First-principles data

Crystal; Case; Functional; Remark; Result
elementary step SiH₂Br₂* + * → SiHBr₂* + H* on Mo(111); -; harmonic transition-state theory on r²SCAN+rVV10//rev-vdW-DF2; "the same calculation in rev-vdW-DF2 missed its lab check on barriers; it probably has a faster way to split; the saddle is mainly another motion than the bond's breaking; further bonds break past the saddle"; "decadic logarithm of the forward rate coefficient in s⁻¹ at 200 °C 12.6; decadic logarithm of the forward rate coefficient in s⁻¹ at 300 °C 12.6; decadic logarithm of the forward rate coefficient in s⁻¹ at 400 °C 12.6; log10 of the reverse rate constant in s⁻¹ at 300 °C, per site at unit coverages -9.5; log10 of the reactive uptake coefficient per gas-surface collision at T = 300 °C 0.0"
loss of one Cl atom from adsorbed RhCl(CO)₂ to the Rh(111) surface, leaving Rh(CO)₂* and Cl*, at a hydrogen precoverage of 11.9 atoms per nm²; periodic surface cell of 1.01 square nanometres; harmonic transition-state theory on optB88-vdW//rev-vdW-DF2; "the same calculation in rev-vdW-DF2 missed its lab check on clean surfaces' barriers; may be too fast, as any rise to the separated fragments isn't counted"; "decadic logarithm of the forward rate coefficient in s⁻¹ at 200 °C 9.7; decadic logarithm of the forward rate coefficient in s⁻¹ at 300 °C 10.3; decadic logarithm of the forward rate coefficient in s⁻¹ at 400 °C 10.8; log10 of the unblocked reaction probability per gas-surface encounter at 300 °C (no blocking by the layer) 0.0"
conversion of adsorbed CH₂CC and adsorbed oxygen into adsorbed CHCC and adsorbed OH on Ru(10-15); -; harmonic transition-state theory on RPBE//rev-vdW-DF2; a much lower path may exist; "log10 k_fwd (s⁻¹ per site, unit coverages) at 200 °C -7.2; log10 k_fwd (s⁻¹ per site, unit coverages) at 300 °C -3.7; log10 k_fwd (s⁻¹ per site, unit coverages) at 400 °C -1.1; log10 of the reverse rate constant in s⁻¹ at 300 °C, per site at unit coverages 0.3"
elementary step HN(CH₃)₂* + * → N(CH₃)₂* + H* on Ir(111); -; harmonic transition-state theory on RPBE//rev-vdW-DF2; -; "decadic logarithm of the forward rate coefficient in s⁻¹ at 200 °C 3.0; decadic logarithm of the forward rate coefficient in s⁻¹ at 300 °C 4.8; decadic logarithm of the forward rate coefficient in s⁻¹ at 400 °C 6.1; log10 of the reverse rate constant in s⁻¹ at 300 °C, per site at unit coverages 8.1; log10 of the reactive uptake coefficient per gas-surface collision at T = 300 °C -8.6"
surface reaction CO* → C* + O* over the Si-terminated (110) plane of Mo₃Si; -; harmonic transition-state theory on RPBE//rev-vdW-DF2; a much lower path may exist; "decadic logarithm of the forward rate coefficient in s⁻¹ at 200 °C -12.1; decadic logarithm of the forward rate coefficient in s⁻¹ at 300 °C -7.9; decadic logarithm of the forward rate coefficient in s⁻¹ at 400 °C -5.0; log10 of the reverse rate constant in s⁻¹ at 300 °C, per site at unit coverages 2.1; log10 of the reactive uptake coefficient per gas-surface collision at T = 300 °C -12.9"
the reaction SiH2F2* → SiHF2* + H* on Si-terminated tetragonal MoSi2(112); -; harmonic transition-state theory on optB88-vdW//rev-vdW-DF2; "the same calculation in rev-vdW-DF2 missed its lab check on barriers; the barrier may be too low, as DFT didn't follow the whole path"; "decadic logarithm of the forward rate coefficient in s⁻¹ at 200 °C 6.4; decadic logarithm of the forward rate coefficient in s⁻¹ at 300 °C 7.2; decadic logarithm of the forward rate coefficient in s⁻¹ at 400 °C 7.8; log10 of the reverse rate constant in s⁻¹ at 300 °C, per site at unit coverages -0.8; log10 of the reactive uptake coefficient per gas-surface collision at T = 300 °C -5.5"